Computed values

compound  space group  case  method  remark  result
Rb2BaSn2Se4  C2/m  -  WC  -  calculated smallest direct gap 0.781 eV
Ag6Al(11-20) surface  R-3  7.6 Å slab  MS0  -  calculated band gap 0.0 eV
NbRuNiAl  F-43m  -  HISS  -  density of states within about 0.2 eV of the Fermi level 0.627 states/eV per atom; mean Fermi velocity 4.245 10⁵ m/s
Al2C  P-3m1  point defect Cd_Al, 1 in every 18 substituted  LDA  doubtful: it includes the strain energy of another functional's geometry  substitution energy 2.1 eV
ScRh4Ga3(10-10) surface  R-3m  5.0 Å slab  HSE06  -  work function 4.3 eV
CuTiGe  P6_3mc  -  PBEsol  -  volume 14 Å³/atom
Y4AlS3  Cmmm  neutral Y interstitial, 32-atom cell  r²SCAN+SOC  -  density of states within about 0.4 eV of the Fermi level 0.394 states/eV per atom
Mg3Ir2PdIn3  P-62m  -  r2SCAN  -  energy of formation -0.4 eV/atom
LaAuAl  Imm2  -  r2SCAN  -  lattice constant a 4.649 Å; lattice constant b 7.717 Å; lattice constant c 7.917 Å
B20 CrGe  -  -  r2SCAN  -  density of states within about 0.2 eV of the Fermi level 0.728 states/eV per atom; spin polarisation near the Fermi level 13.82 %; largest spin moment on one atom 1.825 μB
kesterite-type Cu2ZnSnSe4  -  point defect Mo_Cu (site 1 of 2), 1 in every 8 substituted  optB86b-vdW  doubtful: it includes the strain energy of another functional's geometry  substitution energy 2.1 eV
Al2Ga4P5As  P1  -  HSE06  -  density 3.736 g/cm³; mean distance to the nearest neighbour 2.373 Å; lattice constant a 5.505 Å; lattice constant b 6.739 Å; lattice constant c 7.783 Å; mean distance from Ga to its 4 nearest neighbours 2.382 Å
Ti5Al11  P4mm  neutral Al vacancy (site 5 of 7), 32-atom cell  optB86b-vdW  -  density of states within about 0.4 eV of the Fermi level 0.522 states/eV per atom
Pb3SnSe4(010) surface  C2/m  10.7 Å slab  PBEsol  -  work function 4.3 eV
stannite Cu2CdSnSe4  -  point defect Si_Sn, 20% Si-doped  HSE06  -  calculated gap between filled and empty levels 0.771 eV
Ca2AuAg  Fm-3m  point defect Pd_Au, 1 in every 8 substituted  r2SCAN  -  substitution energy 0.4 eV
Nb3Ir4Zn  P4/mmm  -  PBEsol  -  lowest optical phonon at the zone centre (negative if imaginary) 62.81 cm⁻¹
NbRu2NiAl2  Amm2  -  HSE06  -  density of states within about 0.4 eV of the Fermi level 0.415 states/eV per atom
NpO2F2  R-3m  sheet, 1 layer  HSE06  -  largest spin moment on one atom 1.121 μB
SnPtS2Te2  P3m1  Br substituting for S (site 1 of 2), 1 in 8  LDA  -  density of states within about 0.4 eV of the Fermi level 0.385 states/eV per atom
Hf2Ir  I4/mmm  -  PBEsol  -  energy of formation -0.7 eV/atom
WAg(010) surface  Cmme  8.9 Å slab  EAM (force field)  -  surface energy 1.6 J/m2
Sn3Se4(110) surface  C2/m  7.6 Å slab  LDA  -  ionization energy 5.1 eV
MnFe2Pt8  C2/m  -  r²SCAN+rVV10  -  density of states within about 0.4 eV of the Fermi level 0.697 states/eV per atom; spin polarisation near the Fermi level -18.69 %; largest spin moment on one atom 4.142 μB
SrLa5Ag6  -  (010) film, about 8 Å thick ({110} on the underlying cubic axes), with Cu for the outermost Ag  PBEsol  -  work function 2.8 eV
layered hexagonal MgMoN2  -  -  r2SCAN  -  mean electron mass 0.61 m_e
RbAg3Br6  P1  -  PBEsol  -  shear modulus (Hill average) 5.10 GPa; Young's modulus (Hill average) 13.69 GPa; Poisson's ratio (Hill average) 0.342
CdHg4S2Se3  Imm2  (100) surface, 8.5 Å film  HISS  doubtful: it includes the strain energy of another functional's geometry  surface energy 0.2 J/m2
Cs2InBiI6(10-10) surface  R-3  5.1 Å slab  BEEF-vdW  -  ionization energy 5.3 eV
ScI3  R-3  2D form, 1L  vdW-DF2  -  electron affinity 4.4 eV
Mn2CrCGe(100) surface  I4/mcm  5.2 Å slab  SevenNet-l3i5 (machine-learned potential)  -  surface energy 1.7 J/m2
CaPd4Ga6  P-6m2  Al substituting for Ga (11-fold site), 16.7% Al  HSE03  -  density of states within about 0.4 eV of the Fermi level 0.312 states/eV per atom